DFT results

film of InSb (100) on monoclinic Al2O3 (100)
functional: r²SCAN+rVV10 with HSE06 band edges
valence band offset of the film with respect to the substrate: 4.22 eV
conduction band offset of the film with respect to the substrate: -2.33 eV

Li3Sb (111)/rhombohedral Al2O3 (01-12), fit 2
functional: r²SCAN+rVV10
work of separation: 1.09 J/m²
d_min (film–substrate): 1.85 Å
interfacial dipole: -0.134 eV

NbAs (103)/Mg2Si (111)
functional: r²SCAN+rVV10
remark: this method failed a lab check: work of separation
work of separation: 1.05 J/m²

monoclinic MoTe2 (001)/BAs (110)
functional: r²SCAN+rVV10
d_min (film–substrate): 3.69 Å
interfacial dipole: -0.182 eV

C2/m CuAl(001) on P63/mmc Ru(0001), fit 4
functional: r²SCAN+rVV10
work of separation: 3.86 J/m²
d_min (film–substrate): 2.40 Å
ΔΦ (film relative to the substrate): -1.14 eV

Sb10Se3 in R-3m
functional: r²SCAN+rVV10
formation energy: -0.09 eV per atom

cubic CdSe (100)/PbSe (100), fit 2
functional: r²SCAN+rVV10
work of separation: 0.606 J/m²
d_min (film–substrate): 2.97 Å
interfacial dipole: 0.364 eV

Sc5MoN6 in C2/m
functional: r2SCAN meta-GGA
energy released on reaction with solid Cu: 0.00 eV per Cu atom
mass of Cu taken up in step 1 relative to initial sample mass: 0.0 %